| Crystal | Space group | System | Theory | Remark | Result |
|---|---|---|---|---|---|
| ordered Hf0.75Ti0.25S0.75Se1.25 | - | N_Se (site 1 of 5) in a sheet, 1 out of 15 | r2SCAN | - | lattice parameter along the a axis 3.652 Å; b 12.59 Å; thickness t measured between outermost atomic centres 3.334 Å; average distance from the dopant site to its 3 nearest neighbors 1.965 Å; relative change in area per atom -1.862 % |
| Sn2Sb2Te5 | P-3m1 | neutral Va_Te (next to 3 Sb), 36 atoms per supercell, pure elements as reference | HSE06 | doubtful: it includes the strain energy of another functional's geometry | ΔEf 1.82 eV |
| Mg2Cd3HgTe6 | P-4m2 | - | r2SCAN | - | lattice parameter along the a axis 4.642 Å; lattice parameter c 19.40 Å |
| Ti5Ni7 (10-10) | P-3m1 | thickness t = 12.4 Å | PBEsol | - | surface energy 2.38 J/m² |
| Cu2GaAlO4 | Pmma | neutral Cu-on-Ga antisite, 32-atom cell, from the pure elements | r2SCAN | - | ΔEf 3.32 eV |
| ordered In4.5Ga0.5Pb | Pmmm | - | LDA | doubtful: it includes the strain energy of another functional's geometry | formation energy from the elements 0.01 eV atom⁻¹ |
| Pd5Zn6 | C2/m | - | PBEsol | - | density of states within about 0.4 eV of the Fermi energy 0.312 states/eV per atom |
| Ga7As5Sb2 | R3m | - | optPBE-vdW | - | calculated electronic gap between occupied and empty levels 0.000 eV |
| Mg3FeO4 | Pm-3m | - | r2SCAN | - | formation energy from the elements -2.55 eV atom⁻¹ |
| ordered AgInTe1.75Se0.25 | P1 | - | r2SCAN | doubtful: the gap is so narrow that the bands may be inverted | electron band mass 0.05 m_e |
| ordered MgIn4.5Ga0.5 | P4/mmm | - | r2SCAN | - | formation energy from the elements -0.02 eV atom⁻¹ |
| RuN2 | Pnnm | - | HSE06 | - | density of states within about 0.2 eV of the Fermi energy 0.221 states/eV per atom |
| ScRh4 | I4/m | - | PET-MAD-S 1.6 (machine-learned potential) | - | formation energy from the elements -0.46 eV atom⁻¹ |
| HfP2S6 | Fdd2 | - | TPSSh | - | calculated width of the largest electronic gap close to EF 3.142 eV; calculated electronic gap between occupied and empty levels 3.142 eV |
| BaCaLa (100) | P4/nmm | thickness t = 5.9 Å | HSE06 | doubtful | density of states within about 0.2 eV of the Fermi energy 1.218 states/eV per atom |
| BaYCuNiO5 | P4mm | neutral Cu vacancy, 36-atom cell | r2SCAN | - | mean radial shift ⟨Δr⟩ of the defect's first neighbours (negative if inward) 0.133 Å; largest displacement of a host atom 0.221 Å |
| HfSnS3Te | P3m1 | Se_S (site 2 of 3), 1 out of 12 | PBEsol | doubtful | density of states within about 0.4 eV of the Fermi energy 0.278 states/eV per atom |
| Cd3Zn2S3Se2 | Imm2 | (100) surface, 6.0 Å film | LDA | doubtful: it includes the strain energy of another functional's geometry | surface energy 0.53 J/m² |
| LaRhSi | P213 | (001) surface, 12.7 Å film | PBEsol | - | surface energy 1.54 J/m² |
| RbBrF6 (11-20) | R-3m | thickness t = 11.7 Å | TASK | - | E_vac − E_VBM 8.24 eV |
| ordered PbS0.5Se0.5 (100) | Pmn2_1 | thickness t = 6.4 Å | PBEsol | - | surface energy 0.51 J/m² |
| AgHS | Aem2 | sheet, 1 layer | HSE06+D3 | - | calculated Eg 3.28 eV |
| La2PtPdP2 | P-6m2 | neutral Va_La, 24 atoms per supercell, pure elements as reference | r2SCAN | - | ΔEf 4.81 eV |
| CdPbAsSb | Cm | - | r2SCAN+rVV10+SOC | - | calculated Eg 0.00 eV |
| Ag2GeTe3 | Cmc2_1 | - | PBEsol | - | bulk modulus K 47 GPa |
| MgYCu4 | F-43m | - | r2SCAN-L | - | density of states within about 0.4 eV of the Fermi energy 0.454 states/eV per atom |
| chalcopyrite CuAlTe2 | - | Pt_Al, 1 out of 10 | PBEsol | doubtful | energy of substitution 1.55 eV |
| ScFeSi (100) | P4/nmm | thickness t = 5.8 Å | HSE06 | - | calculated Eg 0.00 eV |
| V2Ru (10-10) | P-3m1 | thickness t = 10.7 Å | HSE06 | doubtful: it includes the strain energy of another functional's geometry | surface energy 2.96 J/m² |
| MgLa3Al2 | P-3m1 | Zr_La (next to 4 Al and 4 Mg), 1 out of 18 | PBEsol | - | energy of substitution 0.38 eV |
| CsClF2 | C2/m | - | HISS+SOC | - | calculated direct gap Eg,dir 6.714 eV |
| CrIr3 | Pm-3m | - | PBEsol+DMFT | - | largest persistent d-electron local moment in the paramagnet 1.003 Bohr magnetons; instantaneous d-shell moment (maximum over sites) 2.251 Bohr magnetons |